[RPBE//rev-vdW-DF2] dissociation of adsorbed SiHCl3 into adsorbed SiHCl2 and Cl on the F-covered, Si-terminated Mo3Si(110) surface (14.8 F nm⁻²), slab area 1.35 × 10⁻¹⁴ cm² per cell (remark: the surface itself rearranges; the layer rearranges into a lower form than its reference; the layer has a lower arrangement that the search missed; the barrier may be too high, as the path starts above the reactants' lowest state; counts from the reactant's rearranged layer; the top may be too high, as its layer is in a higher form than the reactant's; may include a further rebuilding of the surface; a lower path may have been missed; the reactant is unbound in this method, so this means little): forward barrier E_a,fwd, referenced to the adsorbed reactant = 4.98 eV
[r²SCAN+rVV10//rev-vdW-DF2] loss of SiH3 from adsorbed SiH3CH3, giving CH3* and SiH3*, on Si-terminated CoSi2(111) already carrying 6.3 CH2CHCH2 per nm², slab area 1.12 × 10⁻¹⁴ cm² per cell (remark: the same calculation in rev-vdW-DF2 missed its lab check on clean surfaces' barriers; the surface itself rearranges; the barrier may be too high, as the path starts above the reactants' lowest state; a structure isn't fully relaxed; the layer rearranges into a higher form than its reference, and a lower one may exist; the search may have missed a lower arrangement of the layer; the barrier may be too low, as DFT didn't follow the whole path): forward barrier E_a,fwd, referenced to the adsorbed reactant = 3.45 eV
[RPBE//rev-vdW-DF2] the reaction Rh(CH2CHCHCH2)(Cp)* → Rh(CH2CHCHCH2)* + (Cp)* on Rh(100) (remark: an adsorbate's ring lies on the surface, and has nearly left its metal; it probably has a faster way to split): forward barrier E_a,fwd, referenced to the adsorbed reactant = 0.46 eV
[RPBE//rev-vdW-DF2] Mo(NH3)(PF3)4* → Mo(NH3)(PF3)3* + PF3* on the Mo/N-terminated β-Mo2N(001) surface (remark: only an estimate, as no saddle converged): forward barrier E_a,fwd, referenced to the adsorbed reactant = 0.62 eV
[optB88-vdW//rev-vdW-DF2] formation of SiCl2SiCl3* and Cl* from Si2Cl6* on the Ni/Si-terminated NiSi(111) slab with CH2CHCH2 preadsorbed at a surface density of 1.7 nm⁻², slab area 1.16 × 10⁻¹⁴ cm² per cell (remark: the same calculation in rev-vdW-DF2 missed its lab check on clean surfaces' barriers): forward barrier E_a,fwd, referenced to the adsorbed reactant = 0.70 eV, E_TS relative to the gas-phase reactant = -0.13 eV, coverage-induced shift of the transition-state energy from its clean-surface value, both relative to the gas phase = 0.12 eV
[RPBE//rev-vdW-DF2] the reaction Al(CH3CH(CH2)CH3)(dmap)* → Al(CH3CH(CH2)CH3)* + dmap* on Al-terminated Ni2Al3(10-11), dmap: 1-dimethylamino-2-propoxide (remark: DFT didn't follow the whole path): forward barrier E_a,fwd, referenced to the adsorbed reactant = 0.80 eV
[RPBE//rev-vdW-DF2] reaction Co(Me-amd)2* → Co(CH3NC(CH3)NCH2)(Me-amd)* + H* on Co/Si-terminated CoSi(100) precovered with 3.8 I per nm², 1.56 nm² cell, Me-amd: N,N'-dimethylacetamidinate (remark: the barrier may be far too high, as the path may not begin at the reactant's lowest pose; the search may have missed a lower arrangement of the layer): forward barrier E_a,fwd, referenced to the adsorbed reactant = 2.20 eV
[r²SCAN+rVV10//rev-vdW-DF2] the reaction Hhfac* → hfac* + H* on Ir(100), Hhfac: hexafluoroacetylacetone (enol), hfac: hexafluoroacetylacetonate (remark: the same calculation in rev-vdW-DF2 missed its lab check): forward barrier E_a,fwd, referenced to the adsorbed reactant = 0.89 eV, E_TS relative to the gas-phase reactant = -2.17 eV
[optB88-vdW//rev-vdW-DF2] reaction MoO2(acac)2* → MoO2(acac)* + acac* on Mo(321) precovered with 5.4 CO per nm², 1.67 nm² cell, acac: acetylacetonate (remark: the same calculation in rev-vdW-DF2 missed its lab check on clean surfaces' barriers; the surface itself rearranges; the layer rearranges into a higher form than its reference, and a lower one may exist; DFT didn't follow the whole path): forward barrier E_a,fwd, referenced to the adsorbed reactant = 0.74 eV, E_TS relative to the gas-phase reactant = -4.30 eV
[optB88-vdW//rev-vdW-DF2] the reaction Ti(CH3)(Cp)* → Ti(CH3)* + (Cp)* on Si/Ti-terminated Ti5Si3(0001) (remark: the same calculation in rev-vdW-DF2 missed its lab check; the program warned about an electronic state; the saddle has no imaginary mode on a rigid slab): forward barrier E_a,fwd, referenced to the adsorbed reactant = 0.80 eV
[optB88-vdW//rev-vdW-DF2] the reaction CH3CC* → CH2CC* + H* on Al-terminated NiAl(100) (remark: the same calculation in rev-vdW-DF2 missed its lab check): forward barrier E_a,fwd, referenced to the adsorbed reactant = 1.22 eV
[RPBE//rev-vdW-DF2] reaction Ru(C2H5)Cp(CO)2* → Ru(C2H5)Cp(CO)* + CO* on Ru(10-11) (remark: the saddle is mainly another motion than the bond's breaking): forward barrier E_a,fwd, referenced to the adsorbed reactant = 0.18 eV